First-principles data

Be-doped rocksalt ZnO with 8.33% of the cation sites substituted, relaxed lattice parameters and positions (zero stress), one Zn44Be4O48 SQS, no configurational averaging by DFT-LDA (remark: not checked against measurements) => a-axis lattice parameter 4.204 angstrom
gaseous tin tetrafluoride (SnF4), Sn atom (bonded to 4 F), isolated molecular species by r2SCAN ΔSCF on r2SCAN+rVV10 geometries => core-level Sn 3d5/2 binding-energy shift (relative to Sn bonded to 4 C in gaseous SnMe4) 4.84 eV, initial-state part of the Sn 3d5/2 shift (relative to Sn bonded to 4 C in gaseous SnMe4) 3.40 eV, final-state (screening) part of the Sn 3d5/2 shift (relative to Sn bonded to 4 C in gaseous SnMe4) 1.44 eV
SiH2N(CH3)2* → N(CH3)2* + SiH2* on Si-terminated tetragonal WSi2(112) by RPBE//rev-vdW-DF2 => activation energy from the adsorbed reactant 0.39 eV
gaseous IrCp(C4H6), C4H6: butadiene by PBE0-D3(BJ) => shortest Ir-C distance, centre to ligand 2.107 angstrom, longest iridium-carbon distance from centre to ligand 2.248 angstrom, IAO partial charge of the central Ir atom 0.78 e, central-atom Ir charge from Bader charge analysis 0.56 e
freestanding HfO2 membrane with (001) faces and 8 cation layers, derived from the antipolar orthorhombic Pbca polymorph, Miller indices referred to a 10.0 × 5.2 × 5.0 Å cell, clean surface by one-shot HSE06 on r2SCAN+rVV10 orbitals and geometries (remark: not checked against measurements; the k-mesh can miss a band edge) => χ (bulk CBM, two-surface average) 2.46 eV
the gas-phase ion-pair formation e⁻ + Si(NCO) → Si⁺ + NCO⁻ + e⁻ by B2GP-PLYP-D3(BJ)//ωB97X-D3(BJ) (remark: not checked against measurements) => Eth (thermochemical, 0 K) 9.16 eV
decomposition of adsorbed TiI4 to adsorbed TiI3 and adsorbed I on silicon-terminated TiSi(210) (indexed with b < c < a) by rev-vdW-DF2 (remark: this method missed its lab check) => activation energy from the adsorbed reactant 0.02 eV, ETS relative to the gas-phase reactant -3.10 eV
amorphous Si3N4 with 4.3 NH2 and 4.3 NH per 100 Å² of surface, reaction [C2F3O2]* + Ru(tmm)(CO)3 → [C2F3O2]Ru(tmm)(CO)2* + CO (Ru(tmm)(CO)3 = tricarbonyl(trimethylenemethane)ruthenium) at a full inhibitor layer of CF3COOH (bound by CF3COOH + NH2* → C2O2F3* + NH3; 3.4 per nm²), less one molecule per cell,, at a gas pressure of 10 Pa, in a 1.16 nm² simulation cell by transition-state theory on r2SCAN+rVV10 (remark: not checked against measurements; an unconfirmed saddle; its edge-sharing tetrahedra may be unusually reactive; one patch of a glass that a learned potential made; the separated products may be too high; the slab has a lower form; with estimated vibrations) => log10 of the net rate per site in s⁻¹ at 150 °C, ignoring competing reactions -14.4, log10 of the net rate per site in s⁻¹ at 250 °C, ignoring competing reactions -11.7, log10 of the net rate per site in s⁻¹ at 350 °C, ignoring competing reactions -9.8
glassy SiO2, reaction Si-O + HCl → Si-Cl + H-O of one molecule with one Si-O bond, for one 1.63 Å Si–O bond selected for low product energy, attacked Si coordinated by 4 O, leaving O by 2 Si, Si–O–Si angle 143° by rev-vdW-DF2 on r2SCAN+rVV10 geometries (remark: the same calculation in r2SCAN+rVV10 missed its lab check on reaction energies; a learned potential made the glass) => reaction energy relative to the gas-phase molecule and the pristine glass (negative = exothermic) -0.27 eV
OsZrGe [P-62m, No. 189], after r2SCAN structural relaxation by r2SCAN + spin-orbit coupling + Boltzmann transport with a constant mean free path (remark: not checked against measurements) => transverse Lorentz-force magnetoresistance Δρ/ρ (mean over three axes, B × MFP = 100 T nm) 1.9 %, transverse Lorentz-force magnetoresistance Δρ/ρ (mean over three axes, B × MFP = 1000 T nm) 52 %, longitudinal orbital magnetoresistance Δρ/ρ at Bℓ = 100 T nm, averaged over three axes 0.76 %, longitudinal orbital magnetoresistance Δρ/ρ at Bℓ = 1000 T nm, averaged over three axes 14 %
C DB with three Si nearest neighbours near the interface of SiO2/4H-SiC, polar faces, 0.8 Å into the 4H-SiC from interface 2, the C face, (000-1), of 4H-SiC against SiO2, total charge 0, reaction: C• + NH3 → C-NH2 + H by r2SCAN meta-GGA (remark: one path at one site in one model; not checked against measurements) => forward activation energy 3.34 eV, activation energy for the reverse reaction, Ea,r 0.88 eV, reaction energy 2.46 eV
Si(001)-2×1 surface without adsorbates, band of the bend of SiH bonded to three Si (2 modes per cell) at the reacting site after the step Si2H6(g) → Si2H5* + H* (at the two atoms of one dimer (bare Si and bare Si)), cell area 2.4 nm² by r2SCAN+rVV10 (remark: the product may have lower forms) => intensity-weighted band center in the harmonic approximation 619 cm-1, harmonic frequency with H replaced by D 464 cm-1
(100) facet of HfF4, reaction Hf* + 4 F* + Hhfac(g) → Hf vacancy + HfF3(hfac)(g) + HF(g) at a top Hf atom (originally bonded to 6 F), 1.52 nm² surface cell by ωB97M-V//r2SCAN+rVV10 (remark: r2SCAN+rVV10 missed its lab check on which materials etch) => overall energy of reaction per atom etched 3.51 eV
NiAl [Pm-3m], W migration by the vacancy mechanism, on Ni's site, paired with a vacancy of Ni by PBEsol on r2SCAN geometries (remark: not checked against measurements) => impurity–vacancy binding energy (positive if attractive) 0.11 eV
pristine Ru(0001) compared to a-SiO2 with a surface OH density of 4.1 per nm², initial uptake of (2,4-dimethylpentadienyl)(ethylcyclopentadienyl)ruthenium with no inhibitor, precursor partial pressure 10 Pa by transition-state theory on rev-vdW-DF2//r2SCAN+rVV10 (no better than guessing on published processes) (remark: this method missed its lab check on sticking probabilities; first steps on ideal surfaces, not a film's selectivity; one patch of a glass that a learned potential made; the limits are for a further step that takes 1 s or no time; the slab has a lower form; this approach missed its lab check on selectivity; uptake on Ru(0001) may be too high; uptake on SiO2 is rough) => minimum log10 ratio of the uptake rate on Ru(0001) to that on SiO2 at 150 °C 0.1, upper limit of the log10 uptake-rate ratio Ru(0001)/SiO2 at 150 °C 9.6
gaseous HfCl4(OMe2)⁻, doublet, anion of: tetrachloro(dimethyl ether)hafnium by ωB97X-D3(BJ) => zero-point energy 2.354 eV